Calculations on a free-standing (001) film of 6 cation layers cut from monoclinic (P21/c) HfO2 (2×1 cell, bare, doped with 1 Ca for Hf and 1 O vacancy per 53 Å² cell, dopants in the outermost cation layer) with r2SCAN+rVV10 (remark: not checked against measurements) yield an avg. effective CN of Ca of 4.0, an average nearest-neighbor bond length of Ca of 2.292 Å, a mean Ca Bader charge of 1.61 e, a shortest Ca–V_O distance of 2.87 Å and an average bond vector change in regions remote from the dopants of 0.02 Å. Calculations on a freestanding (10-10)-oriented film of wurtzite ZnO (P63mc, 6 cation layers thick) (1 Ca (on Zn) per 34 Å² 2×1 cell, clean faces, dopants in the first cation layer) with r2SCAN+rVV10 (remark: not checked against measurements) yield an avg. effective CN of Ca of 3.0, an average nearest-neighbor bond length of Ca of 2.181 Å, a mean Ca Bader charge of 1.58 e and an average bond vector change in regions remote from the dopants of 0.00 Å.